First-principles data

| Crystal | Space group | Case | Functional | Remark | Result |
|---|---|---|---|---|---|
| amorphous 1:1:2 indium-gallium-zinc oxide | - | O atom (bonded to 1 In, 1 Ga and 2 Zn; 2.65 Å from the defect) at interstitial H (charge -1; as a hydroxyl; nearest metals Ga at 2.3 Å, Ga at 2.4 Å, In at 2.8 Å, In at 2.8 Å and Zn at 2.9 Å) | DFT-r2SCAN | not checked against measurements; a learned potential made the glass; it may ionize in a larger cell; metals trap two of the electrons, and in HSE06 such forms are almost never as stable as charge +1; includes a lasting rearrangement of the glass; without the cell's charged background, about 0.2 eV higher per unit of positive charge; with the core hole its sign may differ | O 1s XPS binding energy shift (initial-state approximation) referenced to the mean of all O sites in the defect-free film 0.31 eV; O 1s BE shift (initial state only, same atom, defective minus pristine) -0.07 eV |
| baddeleyite-type HfO2 | - | (C(O) + W(Hf)) complex, charge +2, on the O site with 3 Hf at 2.04 to 2.14 Å, atom: W with 1 C at 1.88 Å and 6 O at 1.99 to 2.14 Å, part of the defect | r2SCAN ΔSCF | such values missed their lab check, which had only other elements | W 4f BE shift referenced to the tungsten-on-hafnium defect with charge +2 -2.08 eV; initial-state contribution to the W 4f core-level shift relative to substitutional W on the Hf site in charge state +2 -2.04 eV; final-state relaxation contribution to the W 4f BE shift (reference: W on the Hf sublattice at charge +2) -0.04 eV |
| amorphous In-Zn mixed oxide with a molar In-to-Zn ratio of 5:1 | - | O atom (neighbours In at 2.07 Å (which has 5 O), In at 2.10 Å (6 O), In at 2.17 Å (6 O), In at 2.38 Å (6 O)), undefected host, quenched structure no. 4, broadening width 1 eV, energies corrected to reproduce the experimental peak in ZnO | r2SCAN with half a core hole | such values missed their lab check; a learned potential made the glass | rising-edge energy at 0.25 Mb in the O K-edge absorption spectrum 531.48 eV; centroid energy of the O K-edge absorption spectrum between 528 and 548 eV 538.57 eV; photon energy of the 1st of 3 absorption maxima at the oxygen K edge 533.3 eV; energy of the 2nd of 3 peaks in the O K-edge XANES 535.7 eV; E_peak (O K-edge absorption, peak 3 of 3) 539.2 eV |
| zinc-blende InP | - | (Be(In) + P(In)) complex, charge +1, atom: Be with 4 P at 2.19 to 2.49 Å, part of the defect | HSE06 ΔSCF on r2SCAN geometries | such values missed their lab check, which had only other elements; one k-point can split like atoms by about 0.3 eV | Be 1s BE shift referenced to the beryllium-on-indium defect with charge -1 0.76 eV |
| adjacent Nb_W–C_Se complex in free-standing monolayer 2H-WSe2 | - | - | rev-vdW-DF2 | - | thermodynamically stable charge state with the Fermi level at mid-gap -1 e |
| the reaction CHCCHCC* → CHCC* + CHC* on Al/Co-terminated CoAl(110) precovered with 6.6 O per nm² | - | 0.91 nm² cell | RPBE//rev-vdW-DF2 | the layer rearranges into a higher form than its reference, and a lower one may exist; the barrier may be far too high, as the top wasn't joined to the reactant; no saddle, as the path falls straight to the products | forward barrier on the proposed reaction coordinate, measured from the adsorbed reactant 1.30 eV; energy of the highest point on the proposed reaction path with respect to the isolated adsorbed products 1.83 eV |
| beta-Si3N4 | P63/m | B on Si's site next to Ti on Si's site, charge -1, atom: Ti with 5 N at 1.85 to 2.77 Å, part of the defect | r2SCAN ΔSCF | such values missed their lab check, which had only other elements | Ti 2p BE shift referenced to the titanium-on-silicon defect with charge 0 -0.61 eV; initial-state contribution to the Ti 2p core-level shift relative to substitutional Ti on the Si site in charge state 0 -0.57 eV; final-state relaxation contribution to the Ti 2p BE shift (reference: Ti on the Si sublattice at charge 0) -0.04 eV |
| monolayer TaOCl2 in the NbOI2 structure | - | paraelectric phase, fully relaxed | DFT-r2SCAN | not checked against measurements; it has no polar well | E − E_polar 0.0 meV per 8-atom cell |
| amorphous ZrO2 on amorphous SiO2 | - | O atom (bonded to 2 Si at 1.70 to 1.73 Å and 1 Zr at 2.31 Å; 3.8 Å from the defect's centre; 0.2 Å into the amorphous ZrO2 from the interface) at an O vacancy (charge +2; 3.1 Å into the amorphous SiO2 from the interface) in a stack | PBEsol ΔSCF on HSE06 geometries | atoms' shifts narrowly missed their lab check; one small model of the interface | O 1s core-electron binding energy shift (ΔCEBE), zeroed at the interior average of the amorphous ZrO2 film without the defect 2.46 eV; initial-state component of the O 1s binding-energy shift, referenced to the average peak position inside the pristine a-ZrO2 1.40 eV; ΔBE(O 1s), final-state component, w.r.t. avg. BE inside defect-free a-ZrO2 1.06 eV |
| reaction AlCpI2* → AlCpI* + I* on Al/Ir-terminated IrAl(110) | - | - | harmonic transition-state theory on RPBE//rev-vdW-DF2 | an adsorbate's ring lies on the surface, and has nearly left its metal; no saddle was found on the path | log10(k1/s⁻¹), forward step, T = 200 °C 8.3; log10(k1/s⁻¹), forward step, T = 300 °C 9.3; log10(k1/s⁻¹), forward step, T = 400 °C 10.0; log10 of the reverse reaction rate per site in s⁻¹ at unit coverages and 300 °C 4.8 |
| H-terminated Si(111) | - | reaction CH3(g) + H* → CH4(g) (abstraction by a radical) at a surface Si atom, surface cell area 1.15 nm² | RPBE//r2SCAN+rVV10 | r2SCAN+rVV10 missed its lab check on barriers | forward reaction barrier from the adsorbed state 0.05 eV; transition state energy with respect to the isolated reactants 0.08 eV; barrier for the back reaction of the adsorbed products 1.34 eV; overall reaction barrier, maximum energy rise from any state to a subsequent state, including product desorption 0.08 eV |
| cubic Y2O3 | Ia-3 | (Hf(Y) + Si(Y)) complex, ground-state structure at each charge state q | DFT-HSE06 | not checked against measurements | hydrostatic strain-induced shift in formation energy for charge state q = 0 at ΔV/V = -1.5% -140 meV; hydrostatic strain-induced shift in formation energy for charge state q = 0 at ΔV/V = +1.5% 128 meV; formation energy shift for q = 0 under -2% in-plane biaxial strain on (001), energetically preferred orientation -296 meV; formation energy shift for q = 0 under +2% in-plane biaxial strain on (001), energetically preferred orientation 26 meV; change in defect formation energy at -1% strain under uniaxial stress along [110] for charge state 0, most favorable orientation -134 meV; change in defect formation energy at +1% strain under uniaxial stress along [110] for charge state 0, most favorable orientation -48 meV |